Computed values

Ba2Mg3AgGe4 (P-4m2) by r²SCAN => reflectance (λ = 450 nm) 46 %, reflectance (λ = 550 nm) 36 %, reflectance (λ = 633 nm) 29 %, reflectance (λ = 650 nm) 29 %
ZrPdAgIn (F-43m) by r²SCAN => reflectance (λ = 450 nm) 37 %, reflectance (λ = 550 nm) 40 %, reflectance (λ = 633 nm) 43 %, reflectance (λ = 650 nm) 46 %